Cu substituting for Sn in ZnSnSb2 (I-42d) (1 in 8) was studied in HSE (remark: doubtful: it includes the strain energy of another functional's geometry), where its substitution energy equals 1.73 eV.
Within r2SCAN+SOC, a (101)-oriented surface of gold silver germanide Au5Ag4Ge (P4/mmm, #123) (d_slab = 8.6 Å) is found to have a density of states within about 0.2 eV of the Fermi level of 0.323 states/eV per atom.
Within HSE, ZnSiO3 (Ibam) is found to have a computed widest gap near the Fermi level of 5.378 eV and a computed gap between filled and empty levels of 5.378 eV.
Within WC, a neutral Mn interstitial in MnSb2O6 (P-31m) (27-atom cell) is found to have a net spin moment of the cell of 20 μB and a largest spin moment on one atom of 4.516 μB.